## Mn5SiP2 (space group Immm)
r²SCAN results
Mn 3d orbital occupancy per atom: 5.8
band center ε_3d − EF of occupied Mn states: -2.73 eV
Si 3p orbital occupancy per atom: 3.3
band center ε_3p − EF of occupied Si states: -3.59 eV
P 3p orbital occupancy per atom: 4.0
band center ε_3p − EF of occupied P states: -4.48 eV

## Ba2CoNpO6 (space group Fm-3m)
r²SCAN+U results
atomic volume: 14.5 A^3/atom

## YNi4Pd8 (space group I4/mmm)
r²SCAN results
average volume of yttrium atoms by Bader partitioning: 14.4 Å3
average volume of nickel atoms by Bader partitioning: 11.2 Å3
average volume of palladium atoms by Bader partitioning: 16.4 Å3

## Rh4Pt3Cu (space group C2/m)
r²SCAN results
ε″ (interband, 0.5 eV): 306
ε″ (interband, 0.75 eV): 166
ε″ (interband, 1 eV): 85
ε″ (interband, 1.25 eV): 55
ε″ (interband, 1.5 eV): 40
ε″ (interband, 2 eV): 25

## TiGaGe (space group Cmcm)
r²SCAN results
ε″ (interband, 0.5 eV): 33
ε″ (interband, 0.75 eV): 21
ε″ (interband, 1 eV): 22
ε″ (interband, 1.25 eV): 21
ε″ (interband, 1.5 eV): 23
ε″ (interband, 2 eV): 23

## Li2MnGeBr6 (space group R3)
r²SCAN+U+rVV10 results
zz component of the Mn electric-field-gradient tensor in its principal axis system: 0.185 ×10²¹ V/m²
asymmetry parameter η of the Mn EFG tensor: 0.01
magnitude of CQ(Mn): 1.48 MHz
highest pure quadrupole resonance frequency of manganese: 0.444 MHz
zz component of the Ge electric-field-gradient tensor in its principal axis system: 0.26 ×10²¹ V/m²
asymmetry parameter η of the Ge EFG tensor: 0.15

## TaVAl (space group Imma)
r²SCAN results
stiffness matrix element C11: 262 GPa
stiffness matrix element C12: 112 GPa
stiffness matrix element C13: 115 GPa
stiffness matrix element C22: 324 GPa
stiffness matrix element C23: 102 GPa
stiffness matrix element C33: 293 GPa

## NiTa2F12 (space group P-1)
r²SCAN+U+rVV10 shifted to the HSE06 gap results
589 nm refractive index for polarization 35° off the c-axis: 1.58
principal refractive index at 589 nm (51° from b): 1.60
principal refractive index at 589 nm (34° from a): 1.60

## Gd2Ni2O5 (space group P4/mmm)
r²SCAN+U results
shear modulus of elasticity: 57.8 GPa
Young modulus: 153 GPa
Poisson ratio (ν): 0.33
ρ_calc: 8.18 g/cm^3
K: 140 GPa
elastic anisotropy index Aᵁ: 3.2

## BaAg3Al2 (space group Cmcm)
r²SCAN results
average QTAIM charge of Ba: 1.27 e
average QTAIM charge of Ag: -1.09 e
average QTAIM charge of Al: 1.01 e

## Ba2MnTaO6 (space group C2/c)
r²SCAN+U results
stiffness matrix element C44: 74.9 GPa
stiffness matrix element C55: 74.5 GPa
stiffness matrix element C66: 91.7 GPa
stiffness matrix element C15: 10.4 GPa
stiffness matrix element C25: -21.4 GPa
stiffness matrix element C35: -9.9 GPa

## Mn2CrGeS6 (space group R3)
r²SCAN results
atomic volume: 18.0 A^3/atom

## CrMn6P4 (space group P-6m2)
r²SCAN results
ε″ (interband, 0.5 eV): 40
ε″ (interband, 0.75 eV): 36
ε″ (interband, 1 eV): 33
ε″ (interband, 1.25 eV): 31
ε″ (interband, 1.5 eV): 23
ε″ (interband, 2 eV): 20

## Y6MgS8 (space group Fm-3m)
r²SCAN results
shear modulus of elasticity: 53.1 GPa
Young modulus: 132 GPa
Poisson ratio (ν): 0.25
ρ_calc: 4.07 g/cm^3
K: 87.0 GPa
elastic anisotropy index Aᵁ: 1.0

## Rh6In2N (space group Fm-3m)
r²SCAN results
atomic volume: 14.2 A^3/atom

## Ca2Pt3Zn (space group R-3m)
r²SCAN results
ε″ (interband, 3 eV): 13
ε″ (interband, 5 eV): 4.6